Computed values

Formula & Symmetry & System & Method & Result \\
\hline
triclinic Cs$_4$H$_4$Se$_3$SO$_{16}$ & P1 & +6.75% shear strain between [100] and [010] & DFT-PBEsol & mean distance to the closest neighbouring atom 1.620 Å; distance from sulfur to the closest atom in its first coordination shell 1.449 Å; maximum first-shell bond length around sulfur 1.581 Å \\
orthorhombic B$_5$N$_2$As$_3$ & Imm2 & on the lattice of B5N2P3 & DFT-PBE & mean distance to the closest neighbouring atom 1.698 Å; As-site bond length averaged over the 4 nearest neighbours 1.980 Å \\
rhombohedral yttrium scandium indium nitride (Y$_3$Sc$_3$InN$_7$) & R3m & +1.5% biaxial strain in the (0001) plane, other dimensions held & DFT-PBEsol & mean distance to the closest neighbouring atom 2.347 Å; distance from indium to the closest atom in its first coordination shell 2.359 Å; maximum first-shell bond length around indium 2.361 Å \\
orthorhombic ordered In$_{0.75}$Ga$_{0.25}$P & Amm2 & +2.25% shear strain between [100] and [010] & DFT-PBEsol & mean distance to the closest neighbouring atom 2.453 Å; distance from phosphorus to the closest atom in its first coordination shell 2.389 Å; maximum first-shell bond length around phosphorus 2.563 Å \\